Simulation summary

Y2Ba2O5 in No. 55 was studied in r²SCAN, where its a-axis lattice thermal conductivity at 300 K (r2SCAN, phonon BTE) equals 2.47 W/mK, its BTE-calculated b-direction phonon thermal conductivity κph at 300 K in r2SCAN equals 2.23 W/mK, its κph ∥ c (300 K, BTE, r2SCAN) equals 2.55 W/mK, its phonon mean free path at 50% cumulative lattice thermal conductivity at 300 K (BTE, r2SCAN) equals 21.1 nm, its mean κ_lat at 300 K with no phonon–isotope scattering (r2SCAN phonon BTE) equals 2.42 W/mK and its four-phonon contribution to the total scattering rate of heat-carrying phonons at 300 K (BTE, r2SCAN) equals 6.8 %.
Cu2Ga2TeSe3 in C2 was studied in r2SCAN+rVV10, where its a-axis lattice thermal conductivity at 300 K (r2SCAN, phonon BTE) equals 8.07 W/mK, its BTE-calculated b-direction phonon thermal conductivity κph at 300 K in r2SCAN equals 7.06 W/mK, its κph ∥ c (300 K, BTE, r2SCAN) equals 8.00 W/mK, its phonon mean free path at 50% cumulative lattice thermal conductivity at 300 K (BTE, r2SCAN) equals 178.8 nm, its mean κ_lat at 300 K with no phonon–isotope scattering (r2SCAN phonon BTE) equals 7.82 W/mK and its four-phonon contribution to the total scattering rate of heat-carrying phonons at 300 K (BTE, r2SCAN) equals 13.5 %.
Within r2SCAN+rVV10, TiCu4Te4 in No. 121 is found to have an a-axis lattice thermal conductivity at 300 K (r2SCAN, phonon BTE) of 4.95 W/mK, a BTE-calculated b-direction phonon thermal conductivity κph at 300 K in r2SCAN of 4.95 W/mK, a κph ∥ c (300 K, BTE, r2SCAN) of 4.07 W/mK, a phonon mean free path at 50% cumulative lattice thermal conductivity at 300 K (BTE, r2SCAN) of 116.8 nm, a mean κ_lat at 300 K with no phonon–isotope scattering (r2SCAN phonon BTE) of 4.70 W/mK and a four-phonon contribution to the total scattering rate of heat-carrying phonons at 300 K (dispersion-corrected r2SCAN) of 10.5 %.
Cd2MgO3 in No. 36 was studied in r²SCAN, where its a-axis lattice thermal conductivity at 300 K (r2SCAN, phonon BTE) equals 6.74 W/mK, its BTE-calculated b-direction phonon thermal conductivity κph at 300 K in r2SCAN equals 8.32 W/mK, its κph ∥ c (300 K, BTE, r2SCAN) equals 11.18 W/mK, its phonon mean free path at 50% cumulative lattice thermal conductivity at 300 K (BTE, r2SCAN) equals 74.0 nm, its mean κ_lat at 300 K with no phonon–isotope scattering (r2SCAN phonon BTE) equals 8.99 W/mK and its four-phonon contribution to the total scattering rate of heat-carrying phonons at 300 K (BTE, r2SCAN) equals 10.5 %.